{"formula": "CuAsSe2", "sg": "Pna21", "case": "(100) surface, 11.4 Å film", "xc": "EV93", "remark": "doubtful: the cell's symmetry or starting geometry may have kept it from a lower structure", "calculated minimum vertical band gap [eV]": 0.553}
{"formula": "As2GaK2Li", "sg": "Cmce", "case": "Pb replacing Ga (Pb_Ga), 1/4 substitution", "xc": "PBEsol", "remark": "doubtful: the moment doesn't fit the electron count, so bands are partly filled on this k-mesh", "total magnetic moment per cell [Bohr magnetons]": 0.567, "maximum local spin moment [Bohr magnetons]": 0.056}
{"formula": "Co4HfZr3", "sg": "Pmmm", "case": "neutral Co antisite on the Zr site (Co_Zr) (site 1 of 2), simulation box of 32 atoms", "xc": "r²SCAN+rVV10", "N(E) within ~0.4 eV of EF [states/eV per atom]": 0.505, "spin polarization near the Fermi level [%]": 55.54, "total magnetic moment per cell [Bohr magnetons]": 17.61, "maximum local spin moment [Bohr magnetons]": 2.140}
{"formula": "thortveitite-type indium germanate", "sg": "C2/m", "case": "Li replacing Ge (Li_Ge), 1/6 substitution", "xc": "MS-B86bl", "total magnetic moment per cell [Bohr magnetons]": 3, "maximum local spin moment [Bohr magnetons]": 0.774}
{"formula": "CuGa3Ir4", "sg": "I4/mmm", "case": "neutral vacant Cu site (Va_Cu), pure-element reservoirs, 32-atom supercell", "xc": "PBEsol", "formation enthalpy [eV]": 0.99}
{"formula": "BaCs2F2SrTe2", "sg": "P4mm", "xc": "HSE06", "remark": "doubtful: the cell and its end members may not have kept one structure", "mixing enthalpy with respect to P4/nmm CsBaTeF and P4/nmm CsSrTeF [meV/atom]": 4.569}
{"formula": "AlLa2Si", "sg": "Pmc2_1", "xc": "OFR2", "N(E) within ~0.2 eV of EF [states/eV per atom]": 1.001}
{"formula": "Sc3Y2", "sg": "I4/mmm", "case": "Ta replacing Sc (Ta_Sc) (next to 8 Sc and 4 Y), 1/15 substitution", "xc": "HSE06", "N(E) within ~0.4 eV of EF [states/eV per atom]": 1.243}
{"formula": "HfNi2Te3", "sg": "C2/m", "xc": "HSE06", "N(E) within ~0.4 eV of EF [states/eV per atom]": 0.526}
{"formula": "Nb3NiSe6", "sg": "P6_322", "case": "Ga replacing Ni (Ga_Ni), 1/4 substitution", "xc": "PET-OMat-S (machine-learned potential)", "remark": "not the ground state", "substitution energy E_sub [eV]": -0.52}
{"formula": "AsGaInP", "sg": "Pmm2", "case": "(010) surface, t_film = 14.2 Å", "xc": "HSE06", "surface energy γ [J m-2]": 0.64}
{"formula": "CuFe2Ni3", "sg": "P4/mmm", "xc": "SevenNet-0 (machine-learned potential)", "average volume per atom [Å³ per atom]": 11.4}
{"formula": "Ag3Ca2Y4", "sg": "Amm2", "xc": "r²SCAN+rVV10", "remark": "doubtful: it includes the strain energy of another functional's geometry", "formation energy [eV atom⁻¹]": -0.13}
{"formula": "Ga3MgSn4Sr2", "sg": "P-4m2", "case": "neutral Mg antisite on the Sr site (Mg_Sr), pure-element reservoirs, 30-atom supercell", "xc": "r²SCAN", "remark": "doubtful", "formation enthalpy [eV]": 2.55}
{"formula": "Al3Au7La2", "sg": "P2/m", "case": "Pb replacing Al (Pb_Al) (next to 2 Al and 6 Au), 1/6 substitution", "xc": "LDA", "N(E) within ~0.4 eV of EF [states/eV per atom]": 0.444}
{"formula": "Al4Ca2InPt3", "sg": "P-4m2", "xc": "r²SCAN+SOC", "N(E) within ~0.4 eV of EF [states/eV per atom]": 0.435}
{"formula": "Zr2CoNi9", "sg": "P4/mmm", "case": "neutral Ni vacancy (site 1 of 4), 48-atom cell", "xc": "r²SCAN", "N(E) within ~0.4 eV of EF [states/eV per atom]": 0.609, "spin polarization near the Fermi level [%]": -62.94, "total magnetic moment per cell [Bohr magnetons]": 16.67, "maximum local spin moment [Bohr magnetons]": 2.204}
{"formula": "Ba2Rh", "sg": "P-3m1", "xc": "PBEsol", "bulk modulus B0 [GPa]": 13}
{"formula": "GeO6SiSn", "sg": "P312", "xc": "MACE-MPA-0 (machine-learned potential)", "formation energy [eV atom⁻¹]": -2.11}
{"formula": "C5Ti3VW", "sg": "R3m", "case": "neutral vacant vanadium site (Va_V), simulation box of 40 atoms", "xc": "SCAN+rVV10", "N(E) within ~0.4 eV of EF [states/eV per atom]": 0.267}
{"formula": "Au2Ge2ScY", "sg": "P3m1", "xc": "PET-MAD-S 1.6 (machine-learned potential)", "remark": "without LO-TO splitting", "highest optical phonon frequency at Γ [cm-1]": 226}
{"formula": "theta-manganese mononitride", "sg": "I4/mmm", "case": "Cu replacing Mn (Cu_Mn), 1/16 substitution", "xc": "r²SCAN+rVV10", "substitution energy E_sub [eV]": 2.51}
{"formula": "Au8BiCu4", "sg": "C2/m", "case": "neutral vacant Au site (Va_Au) (site 1 of 4), pure-element reservoirs, 26-atom supercell", "xc": "HSE06", "remark": "doubtful: it includes the strain energy of another functional's geometry", "formation enthalpy [eV]": 0.63}
{"formula": "N5Ti3Zr2", "sg": "Immm", "case": "(010) surface, t_film = 4.4 Å", "xc": "HISS", "calculated VBM–CBM gap [eV]": 0.00}